First-principles data

Zn3CrN4 [Pmn2_1, no. 31] was studied in HSE06, where its lattice contribution to the thermal conductivity at 300 K, maximum over all directions (Boltzmann transport, HSE06) equals 28.50 W m⁻¹ K⁻¹.